First-principles data

With r2SCAN, we obtain for perovskite barium hafnium sulfide a minimum hafnium–sulfur bond distance d_min of 2.43 angstrom and a minimum barium–sulfur bond distance d_min of 3.18 angstrom.
Calculations on V₂HfH₄ (space group I4₁/a) with r2SCAN yield a minimum vanadium–hydrogen bond distance d_min of 1.79 angstrom and a minimum hafnium–hydrogen bond distance d_min of 2.02 angstrom.
Calculations on Zn₂Au₄Ca₂Ba₃ (space group P-3m1) with r2SCAN yield a minimum gold–zinc bond distance d_min of 2.73 angstrom, a minimum calcium–gold bond distance d_min of 2.91 angstrom, a minimum barium–gold bond distance d_min of 3.46 angstrom and a minimum barium–zinc bond distance d_min of 3.48 angstrom.
Calculations on Bi₃Sc₁₀Te₃ (space group P-62m) with r2SCAN yield a dNN(Sc–Sc) of 2.88 angstrom, a minimum scandium–tellurium bond distance d_min of 2.88 angstrom and a minimum scandium–bismuth bond distance d_min of 2.91 angstrom.
With r2SCAN, we obtain for Sr₂Ba (space group R-3m) a dNN(Sr–Sr) of 4.32 angstrom and a dNN(Ba–Ba) of 4.37 angstrom.
Calculations on ScAgTl₂F₆ (space group I4/m) with r2SCAN yield a minimum scandium–fluorine bond distance d_min of 2.02 angstrom, a minimum silver–fluorine bond distance d_min of 2.42 angstrom and a minimum thallium–fluorine bond distance d_min of 2.84 angstrom.
With r2SCAN, we obtain for Zn₆Ag₆Ba (space group Immm) a dNN(Zn–Zn) of 2.58 angstrom, a minimum silver–zinc bond distance d_min of 2.73 angstrom, a dNN(Ag–Ag) of 2.77 angstrom and a minimum barium–silver bond distance d_min of 3.34 angstrom.
Calculations on KAgMnCl4 (space group P21/m) with r²SCAN+U+rVV10 yield a minimum manganese–chlorine bond distance d_min of 2.33 angstrom, a minimum silver–chlorine bond distance d_min of 2.56 angstrom and a minimum potassium–chlorine bond distance d_min of 3.08 angstrom.
Calculations on Ga₅Co₄Fe (space group P4/mmm) with r2SCAN yield a minimum cobalt–gallium bond distance d_min of 2.47 angstrom and a minimum iron–gallium bond distance d_min of 2.57 angstrom.
Calculations on AuCeKS₃ (space group Cmcm) with r²SCAN+rVV10 yield a minimum gold–sulfur bond distance d_min of 2.41 angstrom, a minimum cerium–sulfur bond distance d_min of 2.75 angstrom and a minimum potassium–sulfur bond distance d_min of 3.18 angstrom.
With r²SCAN+U+rVV10, we obtain for NiRb₂I₅ (space group I4mm) a minimum nickel–iodine bond distance d_min of 2.64 angstrom and a minimum rubidium–iodine bond distance d_min of 3.79 angstrom.
Calculations on Mg₂CuK₃Cl₉ (space group C2/m) with r2SCAN yield a minimum copper–chlorine bond distance d_min of 2.25 angstrom, a minimum magnesium–chlorine bond distance d_min of 2.45 angstrom and a minimum potassium–chlorine bond distance d_min of 3.14 angstrom.
Calculations on Co₅CrTi₆ (space group Cmmm) with r2SCAN yield a minimum titanium–chromium bond distance d_min of 2.56 angstrom and a minimum titanium–cobalt bond distance d_min of 2.57 angstrom.
Calculations on RbCrPuO6 (space group P21) with r²SCAN+U yield a minimum chromium–oxygen bond distance d_min of 1.63 angstrom, a minimum plutonium–oxygen bond distance d_min of 1.78 angstrom and a minimum rubidium–oxygen bond distance d_min of 2.78 angstrom.
Calculations on Pd13In5 (space group C2/m) with r2SCAN yield a minimum palladium–indium bond distance d_min of 2.68 angstrom and a dNN(Pd–Pd) of 2.77 angstrom.
Calculations on FrCoF4 (space group P-1) with r²SCAN+U yield a minimum cobalt–fluorine bond distance d_min of 1.79 angstrom and a minimum francium–fluorine bond distance d_min of 3.12 angstrom.
Calculations on Ba2Ti6O11N2 (space group Cm) with r2SCAN yield a minimum titanium–oxygen bond distance d_min of 1.77 angstrom, a minimum titanium–nitrogen bond distance d_min of 1.83 angstrom and a minimum barium–oxygen bond distance d_min of 2.72 angstrom.
With r²SCAN+U, we obtain for FeBiCa₂O₆ (space group C2/m) a minimum iron–oxygen bond distance d_min of 2.00 angstrom, a minimum bismuth–oxygen bond distance d_min of 2.09 angstrom and a minimum calcium–oxygen bond distance d_min of 2.32 angstrom.
With r²SCAN+rVV10, we obtain for C₁₅H₁₅AsMoO₃Si (space group P-1) a minimum hydrogen–carbon bond distance d_min of 1.08 angstrom, a minimum carbon–oxygen bond distance d_min of 1.16 angstrom, a dNN(C–C) of 1.37 angstrom, a minimum silicon–carbon bond distance d_min of 1.86 angstrom, a minimum carbon–arsenic bond distance d_min of 1.88 angstrom and a minimum molybdenum–carbon bond distance d_min of 1.93 angstrom.
With r2SCAN, we obtain for AuRhRuNb (space group Pmmm) a minimum niobium–ruthenium bond distance d_min of 2.74 angstrom and a minimum rhodium–gold bond distance d_min of 2.74 angstrom.
Calculations on ZnAuMgLa (space group F-43m) with r2SCAN yield a minimum lanthanum–gold bond distance d_min of 3.08 angstrom, a minimum lanthanum–zinc bond distance d_min of 3.08 angstrom and a minimum magnesium–gold bond distance d_min of 3.08 angstrom.
Calculations on C₂H₂KN₉ (space group P2₁/c) with r²SCAN+rVV10 yield a minimum nitrogen–hydrogen bond distance d_min of 1.01 angstrom, a dNN(N–N) of 1.28 angstrom, a minimum carbon–nitrogen bond distance d_min of 1.32 angstrom and a minimum potassium–nitrogen bond distance d_min of 2.76 angstrom.
Calculations on Ru₂HoP₂ (space group I4/mmm) with r2SCAN yield a minimum ruthenium–phosphorus bond distance d_min of 2.34 angstrom and a minimum holmium–phosphorus bond distance d_min of 3.08 angstrom.
With r2SCAN, we obtain for Cu₃PtHf₂ (space group P4mm) a minimum hafnium–copper bond distance d_min of 2.65 angstrom, a dNN(Cu–Cu) of 2.67 angstrom and a minimum hafnium–platinum bond distance d_min of 2.74 angstrom.
With r²SCAN+rVV10, we obtain for C4H5N2SCl (space group Cmcm) a minimum hydrogen–nitrogen bond distance d_min of 1.05 angstrom, a minimum carbon–hydrogen bond distance d_min of 1.08 angstrom, a minimum carbon–nitrogen bond distance d_min of 1.33 angstrom, a minimum carbon–sulfur bond distance d_min of 1.65 angstrom and a minimum hydrogen–chlorine bond distance d_min of 1.98 angstrom.
With r²SCAN+U, we obtain for Ra2LuMoO6 (space group Immm) a minimum molybdenum–oxygen bond distance d_min of 1.98 angstrom, a minimum lutetium–oxygen bond distance d_min of 2.21 angstrom and a minimum radium–oxygen bond distance d_min of 2.96 angstrom.
Calculations on Y3TiFe8 (space group R3m) with r2SCAN yield a dNN(Fe–Fe) of 2.51 angstrom, a minimum titanium–iron bond distance d_min of 2.92 angstrom and a minimum yttrium–iron bond distance d_min of 2.92 angstrom.
With r2SCAN, we obtain for Mn4Co8Ga3Al (space group R-3m) a minimum manganese–cobalt bond distance d_min of 2.43 angstrom, a minimum cobalt–gallium bond distance d_min of 2.46 angstrom and a minimum cobalt–aluminum bond distance d_min of 2.48 angstrom.
With r2SCAN, we obtain for GdScGe2O7 (space group C2) a minimum germanium–oxygen bond distance d_min of 1.74 angstrom, a minimum scandium–oxygen bond distance d_min of 2.08 angstrom and a minimum gadolinium–oxygen bond distance d_min of 2.25 angstrom.
Calculations on CsGaUO2(PO4)2 (space group P-1) with r2SCAN yield a minimum phosphorus–oxygen bond distance d_min of 1.52 angstrom, a minimum uranium–oxygen bond distance d_min of 1.78 angstrom, a minimum gallium–oxygen bond distance d_min of 1.81 angstrom and a minimum cesium–oxygen bond distance d_min of 3.11 angstrom.
Calculations on Pd₂NiTa (space group I4/mmm) with r2SCAN yield a dNN(Pd–Pd) of 2.68 angstrom and a minimum tantalum–nickel bond distance d_min of 2.68 angstrom.
Calculations on Re₅Er₁₂C₁₅ (space group P-62m) with r2SCAN yield a dNN(C–C) of 1.35 angstrom, a minimum rhenium–carbon bond distance d_min of 1.89 angstrom and a minimum erbium–carbon bond distance d_min of 2.33 angstrom.